Task: estimate the r2SCAN result for Zr3NiIr2Bi3 in Imm2.
Answer: ρ 11.38 g/cc, cohesive energy 5.38 eV per atom and total DOS at the Fermi energy 0.466 per eV per atom

Q: What does r2SCAN+rVV10 give for Sn2Sb2Te5 in R-3m?
A: The ρ is 6.31 g/cc, the decomposition energy ΔE_d (compound minus competing phases) is 6 meV atom⁻¹ and the cohesive energy is 2.98 eV per atom.

As measured, WO2 (P21/c) has a density of 10.82 g/cm³ (δ, theoretical (X-ray) density).
Task: estimate the r2SCAN+U result for monoclinic WO2 in P21/c.
Answer: ρ 10.46 g/cc

Q: What does r2SCAN give for SnNaP in P6₃mc?
A: The ρ is 3.74 g/cc, the decomposition energy ΔE_d (compound minus competing phases) is -45 meV atom⁻¹ and the cohesive energy is 2.97 eV per atom.

Task: estimate the r2SCAN result for GaLiSi₂O₆ clinopyroxene in C2/c.
Answer: ρ 3.74 g/cc, decomposition energy ΔE_d (compound minus competing phases) 13 meV atom⁻¹ and cohesive energy 5.79 eV per atom

Task: estimate the PBEsol result for PtPaP in P6₃/mmc.
Answer: ρ 13.66 g/cc and total DOS at the Fermi energy 0.47 per eV per atom

Q: What does r2SCAN+rVV10 give for Tl2SrO2 in R-3m?
A: The ρ is 8.56 g/cc, the decomposition energy ΔE_d (compound minus competing phases) is -32 meV atom⁻¹ and the cohesive energy is 4.13 eV per atom.

Q: What does r2SCAN give for Ba2CdZnO4 in Cm?
A: The ρ is 6.46 g/cc, the decomposition energy ΔE_d (compound minus competing phases) is 47 meV atom⁻¹ and the cohesive energy is 4.36 eV per atom.